Computed values

1. orthorhombic yttrium fluoride, Si replacing F, occupying the 4c position, with site-to-neighbor distances to 3 Y and 8 F averaging 2.63 Å: HSE06 (remark: this charge state isn't settled) shortest Si–F separation, defect charge 0 1.98 Å, silicon displacement from the lattice site in the 0 charge state 0.56 Å, shortest Si–Y separation, defect charge -1 2.59 Å, silicon displacement from the lattice site in the -1 charge state 0.27 Å, shortest Si–Y separation, defect charge -2 2.65 Å, silicon displacement from the lattice site in the -2 charge state 1.08 Å